Computed values

clean Si(111)-2×2 with adatoms, band of the symmetric Ge-H stretch of GeH3 bonded to Si (one mode per cell) at the reacting site after the step GeH4(g) → GeH3* + H* (at an adatom and the nearest rest atom (bare Si and bare Si)), cell area 1.5 nm² / r2SCAN+rVV10 (remark: the product may have lower forms) / average length of the stretching bonds: 1.528 angstrom / longitudinal Cartesian force constant between the bonded atoms: 15.8 eV/Å²
α-cristobalite SiO2(101) with 4.9 single silanols per nm², band of the O-H stretch of weakly hydrogen-bonded OH bonded to Ga and Si (one mode per cell) at the reacting site after the step O-H* + GaMe3 → O-GaMe2* + CH4, 1.6 nm² cell / PBEsol (remark: the product may have lower forms) / average length of the stretching bonds: 0.991 angstrom
β-Si3N4(0001) (NH2: 6.0 nm⁻², NH: 6.0 nm⁻²), band of the N-Si stretch of SiH3 bonded to N (mixed with the Si-N stretch of NH bonded to two Si; one mode per cell) at the reacting site after the step N-H* + SiH3(NiPr2) → N-SiH3* + HNiPr2, cell area 1.5 nm² / rev-vdW-DF2 (remark: the product may have lower forms) / average length of the stretching bonds: 1.720 angstrom